Computed values

CaAl2Ge2 [P-3m1] was studied in PBE+D3(BJ), where its formation energy equals -0.41 eV atom⁻¹.

Within PET-OMat-S (machine-learned potential), HfTi2C2N [P-3m1] is found to have a formation energy of -1.21 eV atom⁻¹.

AlCoCu2 [P4mm] was studied in LDA (remark: doubtful: it includes the strain energy of another functional's geometry), where its formation energy equals -0.16 eV atom⁻¹.

Within LAK, SnWO4 [I41md] (remark: doubtful: it includes the strain energy of another functional's geometry) is found to have a formation energy of -1.89 eV atom⁻¹. Experiment gives SnWO4 (phase not stated) a formation enthalpy of -1163 kJ/mol (298 K).

PtAgCu2 [I-4m2] was studied in PBEsol, where its formation energy equals 0.00 eV atom⁻¹.

Within PBEsol, beta-MgPd3 is found to have a formation energy of -0.45 eV atom⁻¹.

Within rev-vdW-DF2, TaSiC2 [P3m1] is found to have a formation energy of -0.02 eV atom⁻¹.

TiWTaAl [F-43m] was studied in PBE, where its formation energy equals -0.11 eV atom⁻¹.

TiAg2Al [P4mm] was studied in WC, where its formation energy equals -0.17 eV atom⁻¹.

Within PET-OMat-S (machine-learned potential), CsAu3Se2 [P-3m1] is found to have a formation energy of -0.51 eV atom⁻¹.

Within PBE, HfZrCSi [P4/mmm] is found to have a formation energy of -0.41 eV atom⁻¹.

Within MACE-MPA-0 (machine-learned potential), VWGe4 [P4/mmm] is found to have a formation energy of -0.04 eV atom⁻¹.

MgZn2S3 [P3m1] was studied in PBEsol, where its formation energy equals -1.00 eV atom⁻¹.

Within vdW-DF, B19 MoIr [Pmma] is found to have a formation energy of -0.33 eV atom⁻¹.

LiMgPdCd [F-43m] was studied in PBEsol, where its formation energy equals -0.45 eV atom⁻¹.

LuNi2Ge2 [I4/mmm] was studied in PET-OMat-S (machine-learned potential), where its formation energy equals -0.64 eV atom⁻¹.

Within PBE+SOC, ZrRuPtSi2 [I-4m2] (remark: doubtful: it includes the strain energy of another functional's geometry) is found to have a formation energy of -0.84 eV atom⁻¹.

ZrTi2N3 [I4/mmm] was studied in PBEsol, where its formation energy equals -1.87 eV atom⁻¹.

Within WC, BAl2P2As [P3m1] (remark: doubtful: it includes the strain energy of another functional's geometry) is found to have a formation energy of -0.29 eV atom⁻¹.

Within optB88-vdW, Ti4CN2 [I4/mmm] (remark: doubtful: it includes the strain energy of another functional's geometry) is found to have a formation energy of -1.46 eV atom⁻¹.

Within PBE+D3(BJ), InAl3P2As2 [P-4m2] is found to have a formation energy of -0.41 eV atom⁻¹.

Within PBE, TiNbWAl5 [P4/mmm] (remark: doubtful: it includes the strain energy of another functional's geometry) is found to have a formation energy of -0.23 eV atom⁻¹.

C15 CaNi2 [Fd-3m] was studied in PBE, where its formation energy equals -0.17 eV atom⁻¹.

Within LDA, WMoGeSi [Pmm2] is found to have a formation energy of -0.12 eV atom⁻¹.

NaSbTe2 [R-3m] was studied in LDA, where its formation energy equals -0.44 eV atom⁻¹.

Within vdW-DF-C09, EuGe2-type calcium disilicide is found to have a formation energy of -0.46 eV atom⁻¹. Measurements on CaSi2 (R-3m) find a formation enthalpy of -151.04 kJ/mol, or -0.52181 eV/atom.

RuOs3Si4 [Im-3m] was studied in PBEsol, where its formation energy equals -0.49 eV atom⁻¹.

Ir2CS [P63/mmc] was studied in PET-OMat-S (machine-learned potential), where its formation energy equals 0.69 eV atom⁻¹.

Within PET-OMAD-S (machine-learned potential), Al3PN2 [P3m1] is found to have a formation energy of -0.90 eV atom⁻¹.

Within rVV10, TaMo2CN2 [P-6m2] is found to have a formation energy of -0.59 eV atom⁻¹.

Within LDA, YScIn2N4 [R-3m] is found to have a formation energy of -1.10 eV atom⁻¹.

MgHgSeTe [R3m] was studied in PET-OMAD-S (machine-learned potential), where its formation energy equals -0.60 eV atom⁻¹.